First-principles data

According to r2SCAN meta-GGA, MgTiPt2 [P4/mmm] has a colour CIELAB (L*) of 81, a colour CIELAB (a*) of 1, a colour CIELAB (b*) of 8 and a colour CIELAB (C*) of 8.
At the r2SCAN meta-GGA level, Ca8PdGa2 [C2/m] shows a colour CIELAB (L*) of 78, a colour CIELAB (a*) of 0.00, a colour CIELAB (b*) of 1 and a colour CIELAB (C*) of 1.
According to r2SCAN meta-GGA, Mg2HfPd9 [P4/mmm] has a colour CIELAB (L*) of 83, a colour CIELAB (a*) of -7, a colour CIELAB (b*) of -2 and a colour CIELAB (C*) of 7.
At the r2SCAN meta-GGA level, Y3Pt2Si3 [Cmcm] shows a colour CIELAB (L*) of 73, a colour CIELAB (a*) of 4, a colour CIELAB (b*) of 2 and a colour CIELAB (C*) of 5.
At the r2SCAN meta-GGA level, Mg5Ag4Ge [P4/mmm] shows a colour CIELAB (L*) of 92, a colour CIELAB (a*) of -3, a colour CIELAB (b*) of 1 and a colour CIELAB (C*) of 3.
At the r2SCAN meta-GGA level, Mg2Rh5InSi2 [P4/mbm] shows a colour CIELAB (L*) of 79, a colour CIELAB (a*) of 0.00, a colour CIELAB (b*) of 5 and a colour CIELAB (C*) of 5.
At the r2SCAN meta-GGA level, Ta3V3Ir2 [R32] shows a colour CIELAB (L*) of 85, a colour CIELAB (a*) of -2, a colour CIELAB (b*) of 4 and a colour CIELAB (C*) of 5.
At the r2SCAN meta-GGA level, Sc3Ru2Ir [P-3m1] shows a colour CIELAB (L*) of 71, a colour CIELAB (a*) of -4, a colour CIELAB (b*) of 3 and a colour CIELAB (C*) of 5.
According to r2SCAN meta-GGA, La3NiAg [C2/m] has a colour CIELAB (L*) of 81, a colour CIELAB (a*) of 2, a colour CIELAB (b*) of 4 and a colour CIELAB (C*) of 5.
At the r2SCAN meta-GGA level, Ba2RhZrO6 [Fm-3m] shows a colour CIELAB (L*) of 47, a colour CIELAB (a*) of 5, a colour CIELAB (b*) of -1 and a colour CIELAB (C*) of 5.
At the r²SCAN+rVV10 level, BaSrAs6 [Cm] shows a colour CIELAB (L*) of 69, a colour CIELAB (a*) of -2, a colour CIELAB (b*) of 0.00 and a colour CIELAB (C*) of 2.
At the r2SCAN meta-GGA level, TaW5Mo2 [Pbam] shows a colour CIELAB (L*) of 78, a colour CIELAB (a*) of 3, a colour CIELAB (b*) of 0.00 and a colour CIELAB (C*) of 3.